DFT results

We ran DFT (r2SCAN) on a (112)-oriented surface of ScAl3O6 (Pna21, no. 33) and found that its surface energy is 1.6 J/m². When a (001)-oriented surface of ScZrN2 (P4/nmm, no. 129) is calculated with DFT (r2SCAN), the surface energy is 1.5 J/m². When a (110)-oriented surface of Y3AsSe3 (Pm-3m, no. 221) is calculated with r²SCAN+rVV10, the surface energy is 0.9 J/m². We ran r²SCAN+rVV10 on the (101) surface of Be5Sb2Te4 (I41/amd) and found that its surface energy is 0.7 J/m². When a (01-12)-oriented surface of barium aluminum niobate (R-3m, no. 166) is calculated with DFT (r2SCAN), the surface energy is 1.0 J/m². When a (110)-oriented surface of iron germanide (P4/mmm, no. 123) is calculated with DFT (r2SCAN), the surface energy is 0.6 J/m². We ran r²SCAN+U on a (101)-oriented surface of Cu2HfO4 (I41/a, no. 88) and found that its surface energy is 1.8 J/m². When a (0001)-oriented surface of Ag3F4 (R-3m, no. 166) is calculated with r²SCAN+rVV10, the surface energy is 0.4 J/m². We ran DFT (r2SCAN) on a (110)-oriented surface of NbV3C2 (Imma, no. 74) and found that its surface energy is 2.7 J/m². We ran DFT (r2SCAN) on a (100)-oriented surface of ordered Zr0.75Ti0.25O2 (I-42m, no. 121) and found that its surface energy is 1.5 J/m². When the (010) surface of Ca2NiSi3 (Fmmm) (no spin) is calculated with DFT (r2SCAN), the surface energy is 1.2 J/m². We ran DFT (r2SCAN) on the (130) surface of Tb15PdP14 (I4/m) and found that its surface energy is 0.8 J/m². We ran DFT (r2SCAN) on a (110)-oriented surface of LiSn2Te3 (P4/mmm, no. 123) and found that its surface energy is 0.2 J/m². We ran DFT (r2SCAN) on a (11-20)-oriented surface of YFe3Si2 (P6/mmm, no. 191) and found that its surface energy is 2.1 J/m². We ran r²SCAN+rVV10 on a (100)-oriented surface of PrNiSb (F-43m, no. 216) (spin polarization neglected) (remark: may be polar) and found that its surface energy is 1.3 J/m². We ran DFT (r2SCAN) on a (001)-oriented surface of ThZrO4 (P21, no. 4) and found that its surface energy is 1.4 J/m². When the (102) surface of chalcopyrite LiInTe2 (I-42d) is calculated with DFT (r2SCAN), the surface energy is 0.4 J/m². We ran DFT (r2SCAN) on a (111)-oriented surface of YPt12Zn3 (Im-3m, no. 229) and found that its surface energy is 1.6 J/m². When a (10-1)-oriented surface of Al2GeO5 (C2/c, no. 15) is calculated with DFT (r2SCAN) (remark: may be polar), the surface energy is 2.4 J/m². When the (3-2-12) surface of HgCd3Te8 (R-3) is calculated with r²SCAN+rVV10, the surface energy is 0.4 J/m². When a (011)-oriented surface of GdFeIn12Se21 (P1, no. 1) is calculated with r²SCAN+rVV10 (remark: may be polar), the surface energy is 0.5 J/m². When a (021)-oriented surface of Rb6Cu3MnTa2Se4S8 (Fddd, no. 70) is calculated with DFT (r2SCAN), the surface energy is 0.2 J/m². We ran DFT (r2SCAN) on a (001)-oriented surface of titanium disilicide (I41/amd, no. 141) and found that its surface energy is 1.8 J/m². We ran r²SCAN+U on a (01-12)-oriented surface of AlMoO3 (R-3, no. 148) and found that its surface energy is 1.6 J/m². When a (111)-oriented surface of CoIrSi2 (P21/m, no. 11) (spin polarization neglected) is calculated with DFT (r2SCAN), the surface energy is 2.1 J/m². When a (001)-oriented surface of Pt3AuSi (P4/nmm, no. 129) is calculated with DFT (r2SCAN), the surface energy is 1.4 J/m². We ran DFT (r2SCAN) on a (120)-oriented surface of AgCu4I5 (I-4, no. 82) and found that its surface energy is 0.1 J/m². We ran DFT (r2SCAN) on the (010) surface of BaLaSiN3 (Cmce) and found that its surface energy is 0.6 J/m². When the (001) surface of Zn2Sn3Ta2O13 (P-1) is calculated with DFT (r2SCAN), the surface energy is 1.1 J/m². When the (11-1) surface of Cu2Al2Te3Se (C2) is calculated with r²SCAN+rVV10, the surface energy is 0.5 J/m². We ran DFT (r2SCAN) on a (001)-oriented surface of TaPt2 (Immm, no. 71) and found that its surface energy is 2.4 J/m². We ran DFT (r2SCAN) on the (02-21) surface of La3Al5SiO14 (P3) and found that its surface energy is 1.3 J/m².